DFT results

Calculations on the H-Mg pair (Hᵢ–Mg_Si) in alpha-quartz SiO₂ [P3₂21] (charge 0, spin 1/2, about C1 symmetry, nucleus: O with 2 Si at 1.61 to 1.62 Å, 5.06 Å from the atom with the most spin) with hybrid DFT (HSE06) yield an isotropic ¹⁷O hyperfine coupling a of -5.99 MHz, an axial ¹⁷O hyperfine coupling b (A∥ = a + 2b) of -5.99 MHz, a quadrupole coupling eQVzz/h of ¹⁷O of -5.22 MHz, a field-gradient asymmetry η of 0.06, a net spin on the atom (in its Voronoi cell) of 0.032 electrons and a net s spin on the atom (in its PAW sphere) of 0.001 electrons.

Calculations on a Ga atom (bonded to 4 O at 1.81 to 1.96 Å) in amorphous InGaZnO_x (In/Ga/Zn molar ratio 1/1/4) (quenched structure 4, no defects) with r2SCAN with semicore states (remark: such values missed their lab check; a learned potential made the glass) yield a quadrupole coupling C_Q of ⁷¹Ga of -26.5 MHz.

With DFT (r2SCAN), we obtain for Ti-site Ni (NiTi) in TiSi₂ [Fddd] (axes labelled so that c > b > a) a relaxation volume (192-site supercell) of -5.6 Å³, a distance from the defect atom to the nearest Si atom of 2.49 Å and a Bader charge of the Ni defect atom of -0.16 e.

With optB88-vdW//rev-vdW-DF2, we obtain for Ru(CO)* on Ru(101̄5) (remark: the same calculation in rev-vdW-DF2 missed its lab check) a formation energy (against Ru(s), CH4(g), H2O(g) and H2(g)) of 1.00 eV.

With hybrid DFT (HSE06), we obtain for Ga-site Co (CoGa) in monoclinic Ga₂O₃ (most favourable atomic arrangement for each defect charge) (remark: not checked against measurements) a relaxation volume (charge +1, Fermi level at the valence band top) of -5.1 Å³ and a relaxation volume (charge +1, Fermi level at the conduction band bottom) of 2.3 Å³.

With transition-state theory on r2SCAN-D4//PBE0-D3(BJ) with Lindemann falloff, we obtain for the gas-phase reaction CH3CH2NHCH3 → CH3NH2 + C2H4 (remark: the same calculation in ωB97M-V missed its lab check on main-group rates) a log10 of the rate constant in s⁻¹ (300 °C, in 100 Pa of N2) of -11.3.

Calculations on the exchange reaction MoF₅(g) + AlCl₃(g) → MoClF₄(g) + AlCl₂F(g) with PW6B95-D3(BJ)//ωB97X-D3(BJ) (remark: not checked against measurements) yield a reaction enthalpy at 298 K of -30.1 kJ/mol.

Calculations on one molecule of CH₄ on a freestanding graphene monolayer missing two fused six-membered rings (10 atoms), with one hydrogen atom on each of the 8 pore-edge atoms with HSE06-D3(BJ) on r2SCAN+rVV10 geometries (remark: r2SCAN+rVV10 missed its lab check on the few such cases measured) yield an adsorption energy (in its physisorption well, negative if bound) of -0.151 eV.

With LAK + Boltzmann transport with a constant mean free path, we obtain for LuCd3 [Cmcm] (r2SCAN structure, axes c < a < b) (remark: not checked against measurements) a transverse orbital magnetoresistance Δρ/ρ (averaged over three axes, with field times mean free path at 100 T nm) of 2.5 %, a transverse orbital magnetoresistance Δρ/ρ (averaged over three axes, with field times mean free path at 1000 T nm) of 51 %, a longitudinal orbital magnetoresistance Δρ/ρ (averaged over three axes, with field times mean free path at 100 T nm) of 0.93 % and a longitudinal orbital magnetoresistance Δρ/ρ (averaged over three axes, with field times mean free path at 1000 T nm) of 16 %.

Calculations on ZnEt2 adsorbed on bare Ti(0001) (coverage 0.84 per nm², intact) with r2SCAN+rVV10 (remark: the slab's magnetism is unchecked; the slab's magnetism is probably much exaggerated; at best metastable, as a reacted form is lower in r2SCAN+rVV10) yield a deformation energy of the surface of 0.83 eV, a deformation energy of the adsorbate of 1.31 eV, an interaction energy of the deformed adsorbate and surface of -4.03 eV and a nonlocal dispersion term of the adsorption energy of -0.46 eV.

With rev-vdW-DF2, we obtain for Mo(N(CH3)2) adsorbed on Mo/N-terminated β-Mo2N(001) a net Bader charge on the adsorbate of -0.14 e, a work function change on adsorption (one adsorbate per 1.08 nm²) of -0.56 eV and a highest harmonic wavenumber of the adsorbate of 3009 cm-1.

With RPBE//rev-vdW-DF2, we obtain for the formation of cyclo[C(CH₂CH₃)(SiH₂)CHCHCHCH]* and H* from cyclo[C(CH₂CH₃)(SiH₃)CHCHCHCH]* on the Si termination of IrSi(011) (lattice constants b < a < c) (remark: a much lower path may exist; it probably has a faster way to split; only an estimate, as no saddle converged) an activation barrier from the adsorbed reactant of 1.44 eV and an energy of the transition state relative to the gas-phase reactant of 1.31 eV.

With r2SCAN+rVV10, we obtain for tetragonal (P42/nmc) HfO2 with Ce on 6.25% of the cation sites (clamped to the polar phase's (111) plane at +2% biaxial strain, in its own lowest orientation, one quasi-random Hf30Ce2O64 cell) (remark: the tetragonal cell is distorted, and is tetragonal only on average) a volume per cation site of 33.90 Å³ and a mean in-plane stress (positive if tensile) of 1.8 GPa.

Calculations on a C dangling bond (backed by three Si) near the interface of SiO2 on 4H-SiC(11-20) (0.9 Å into the 4H-SiC from interface 1) with hybrid DFT (HSE06) (remark: one site in one model; this method failed its lab check) yield an effective correlation energy U (charge 0) of 2.02 eV.

With DFT (r2SCAN), we obtain for the Σ3 (55-1)/(117)[1-10] asymmetric tilt grain boundary in bcc W a shortest W-W distance of 2.51 Å.

Calculations on H interstitial in 2:3:1 (In:Ga:Zn) amorphous In-Ga-Zn oxide (averaged over sites, Fermi level at EC, chemical potential from ½H₂) with DFT (r2SCAN) (remark: a learned potential made the glass; not checked against measurements; some of its traps are shallow in r2SCAN, and may ionise in a larger cell) yield a formation energy (charge -1) of 0.82 eV.